{"formula": "cubic RbO4I", "sg": "F-43m", "xc": "PBE+D3", "computed band-gap energy [eV]": 2.27}
{"formula": "rhombohedral TlBiS2 (thallium bismuth sulfide)", "sg": "R-3m", "xc": "PET-OMat-S (machine-learned potential)", "remark": "without LO-TO splitting", "top zone-centre optical mode [cm⁻¹]": 236}